At the vdW-DF2 level, Ag2AcBSe3S in P1, no. 1 shows an energy of mixing ΔE_mix (reference states: AcAg2BS4 and AcAg2BSe4, both in space group I222) of 2.515 meV atom⁻¹.